{"compound": "monoclinic W4Mo", "space_group": "C2/m", "method": "PET-OMat-S (machine-learned potential)", "volume per atom [A^3/atom]": 16.1}
{"compound": "LaMnAg2", "space_group": "P4/mmm", "method": "PET-OMat-S (machine-learned potential)", "volume per atom [A^3/atom]": 21.8}
{"compound": "trigonal Sn2GeTe3", "space_group": "P-3m1", "system": "uniaxial [0001] strain of -1%", "method": "DFT-PBEsol", "volume per atom [A^3/atom]": 29.3}
{"compound": "FePd2", "space_group": "P-3m1", "method": "rVV10", "volume per atom [A^3/atom]": 14.8}